DFT results

DFT (PBEsol) run on GeSi7 (C2/m), neutral Si vacancy (site 1 of 7), 48-atom cell finished: average displacement of first-nearest-neighbor atoms away from the defect site = -0.474 Å, maximum displacement of a host atom from its unrelaxed position = 1.067 Å
DFT (PBEsol) run on tetragonal YbFe2Ge2 (I4/mmm) finished: a = 3.857 Å, c-axis length = 10.37 Å, density ρ = 9.255 g/cm3, mean nearest-neighbor separation = 2.468 Å, minimum atomic pair distance r_min = 2.331 Å; vs measured: a = 3.924, c = 10.503 Å (CeAl2Ga2 type)
r²SCAN+SOC run on T′-La2CuO4, point defect Nb_{La}, 1 in 10 finished: D(E) averaged from about 0.4 eV below to about 0.4 eV above E_F = 0.093 states/eV per atom
DFT-LDA run on (0001) trigonal Ir2Rh surface (P-3m1), 6.6 Å film (remark: doubtful: it includes the strain energy of another functional's geometry) finished: surface energy γ = 2.8 J m⁻²
SevenNet-l3i5 (machine-learned potential) run on monoclinic IrInO4 (P2/c) (remark: without LO-TO splitting) finished: highest optical phonon frequency at Γ = 687 cm^-1
HSE06 hybrid DFT run on (010) orthorhombic ordered Hf0.25Ti1.75N surface (Imm2), 6.9 Å film finished: calculated energy band gap = 0.0 eV
r2SCAN meta-GGA run on rhombohedral NaIn2BiI6 (R3), neutral point defect V_{I} (site 1 of 2), 30-atom cell finished: net μ_spin per cell = 1 Bohr magnetons, maximum local spin moment = 0.487 Bohr magnetons
HISS run on (100) tetragonal K3OBr surface (P4/mbm), 18.2 Å film finished: calculated energy band gap = 2.0 eV
HSE06 hybrid DFT run on trigonal ordered Sn0.25Si0.75 (P3m1), point defect Ge_{Si} (site 3 of 9), 1 in 27 finished: D(E) averaged from about 0.4 eV below to about 0.4 eV above E_F = 0.052 states/eV per atom
r2SCAN meta-GGA run on rhombohedral Zr6NbC7 (R-3m), point defect Hf_{Zr} (site 1 of 3), 1 in 18 finished: substitution energy = -0.1 eV
r2SCAN meta-GGA run on ZrTiZnGa (I-4m2), (100) surface, 6.2 Å film finished: workfunction = 3.9 eV
DFT (PBEsol) run on orthorhombic Ca3Sn2O7 (Cmc2_1), point defect N_{O} (next to 2 Ca and 2 Sn), 1 in 14 finished: substitution energy = 5.1 eV
PET-OMAD-S (machine-learned potential) run on monoclinic PdV2S2Se4 (C2/m), 2D sheet, 1 layer (remark: doubtful: it includes the strain energy of another functional's geometry) finished: enthalpy of formation = -0.6 eV atom⁻¹
DFT (PBEsol) run on tetragonal NbW3Mo2 (P4/mmm) finished: enthalpy of formation = -0.1 eV atom⁻¹
HSE06 hybrid DFT run on hexagonal Nb4AlC2P (P-6m2), point defect Si_{Al}, 1 in 4 finished: substitution energy = 0.1 eV
HSE06 hybrid DFT run on theta-TaN (P-6m2) finished: D(E) averaged from about 0.4 eV below to about 0.4 eV above E_F = 0.022 states/eV per atom
GAM run on rhombohedral GaAl6As7 (R3), point defect Si_{As} (site 1 of 3), 1 in 28 finished: calculated largest gap near E_F = 1.657 eV, calculated energy separation between the highest filled and lowest empty states = 0.000 eV
rVV10 run on monoclinic TaOI2 (C2/m), 2D sheet, 2 layers finished: ionization potential = 5.1 eV
r2SCAN meta-GGA run on TiPdSi (P-62m), (10-10) surface, 14.7 Å film finished: D(E) averaged from about 0.2 eV below to about 0.2 eV above E_F = 0.715 states/eV per atom
MACE-MPA-0 (machine-learned potential) run on NiAu4Sn10 (R-3m) (remark: without LO-TO splitting) finished: highest optical phonon frequency at Γ = 168 cm^-1
HSE06 hybrid DFT run on Pb2CdSTe2 (P-3m1), (11-20) surface, 8.7 Å film finished: surface energy γ = 0.1 J m⁻²
r2SCAN meta-GGA run on BaNiF4 (Cmc21), (010) surface, 21.6 Å film finished: ionization potential = 6.5 eV
DFT (PBEsol) run on (110) orthorhombic Cu2HgSiSe2Te2 surface (Fmm2), 11.8 Å film finished: ionization potential = 5.0 eV
r²SCAN+SOC run on MgIn3Sn2 (Cmmm), (010) surface, 21.4 Å film (remark: doubtful: it includes the strain energy of another functional's geometry) finished: surface energy γ = 0.3 J m⁻²